amorphous SiO$_2$ with 4.1 OH per 100 Å² of surface, reaction O-H* + HfCp2Cl2 → O-Hf(C5H5)Cl2* + CpH (HfCp2Cl2 = dichlorobis(cyclopentadienyl)hafnium) at a full inhibitor layer of bis(dimethylamino)dimethylsilane (bound by SiMe2(NMe2)2 + H* → SiC4H12N* + C2H7N; 2.1 per nm²), less one molecule per cell,, 1.45 nm² supercell, gas pressure 10 Pa by transition-state theory on optB88-vdW//r2SCAN+rVV10 (remark: not checked against measurements; one patch of a glass that a learned potential made; the reference layer relaxed to a lower form; the slab has a lower form; with estimated vibrations) → log10 of the net turnover frequency in s⁻¹ at 150 °C, neglecting competing reactions -5.1, log10 of the net turnover frequency in s⁻¹ at 250 °C, neglecting competing reactions -4.4, log10 of the net turnover frequency in s⁻¹ at 350 °C, neglecting competing reactions -3.9
a-HfO$_2$ substrate with 6.7 OH per nm² after the Ru(DMBD)(CO)$_3$ precursor has reacted to give surface-bound Ru(DMBD)(CO)$_2$ and free CO, reaction Ru(dmbd)(CO)2* + H2 → RuH(CO)2(dmbd·H)* (and then RuC8H12O2 leaves to the gas), 1.19 nm² supercell, gas pressure 10 Pa by transition-state theory on rev-vdW-DF2//r2SCAN+rVV10 (remark: not checked against measurements; an upper limit; one patch of a glass that a learned potential made; the precursor's own reaction is doubtful; the saddle may be that of another motion) → log10 of the net turnover frequency in s⁻¹ at 150 °C, neglecting competing reactions -3.9, log10 of the net turnover frequency in s⁻¹ at 250 °C, neglecting competing reactions -2.1, log10 of the net turnover frequency in s⁻¹ at 350 °C, neglecting competing reactions -0.8, log10 of the net turnover frequency in s⁻¹ at 450 °C, neglecting competing reactions 0.1